First-principles data

When the sublimation Cu2(C14H25N2O)2(s) → Cu2(C14H25N2O)2(g) (C14H25N2O has SMILES COC(=NC1CCCCC1)[N-]C1CCCCC1) (molecular crystal, space group P21/c, 2 formula units per primitive cell) is calculated with r2SCAN-D4//rev-vdW-DF2 (remark: the same calculation in rev-vdW-DF2 missed its lab check on differences between like compounds), the magnitude of the static lattice energy (vibrations neglected) is 191.3 kJ/mol, the molar sublimation enthalpy Δ_subH_m(298 K) is 188.2 kJ/mol and the D4 dispersion contribution to the static sublimation energy is 130.4 kJ/mol.
When solid In(C13H20N2O2)Cl (C13H20N2O2 has SMILES CC([O-])=CC(C)=NCCCN=C(C)C=C(C)[O-]) (molecular crystal, space group P-1, 4 formula units per primitive cell) is calculated with rev-vdW-DF2 (remark: this method missed its lab check on differences between like compounds; this functional's sublimation energies depend on the pseudopotentials), the magnitude of the static lattice energy (vibrations neglected) is 154.0 kJ/mol, the Δ_subH at 298 K (approximated by static Δ_subE − 2RT) is 149.1 kJ/mol, the static sublimation energy without molecular relaxation is 167.3 kJ/mol and the energy change upon gas-phase geometry optimization of a molecule extracted from the crystal is -13.2 kJ/mol.